Simulation summary

## MoOBr₃Cl (space group P1, triclinic)
DFT-LDA results
remark: doubtful: it includes the strain energy of another functional's geometry
formation energy: -1.32 eV per atom

## Ba₂AgSi (space group R3m, rhombohedral)
DFT (PBEsol) results
formation energy: -0.33 eV per atom

## TaRhCoZn (space group F-43m)
HSE06 hybrid DFT results
calculated band gap: 0.00 eV

## La₉Ru₄In₅ (space group I4/mmm, tetragonal), Ruᵢ⁰, 36-site supercell, all Δμ = 0 relative to the elemental phases
PET-OMat-S (machine-learned potential) results
formation energy: 0.60 eV

## Cr₂CoGaO₆ (space group R3, rhombohedral)
N12 results
calculated gap between filled and empty levels: 0.600 eV

## La2P2SeS (space group Pnma)
r2SCAN meta-GGA results
mean distance from Se to its 5 nearest neighbours: 2.982 Å

## Ti₂CoZn(1 1 0) surface (space group P4/mmm, tetragonal), 8.5 Å thin film
PET-OMat-S (machine-learned potential) results
surface energy: 1.62 J/m²

## Ta₂NbCN₂ (space group P3m1, trigonal)
r2SCAN+SOC results
density of states within about 0.4 eV of the Fermi level: 0.404 states/eV per atom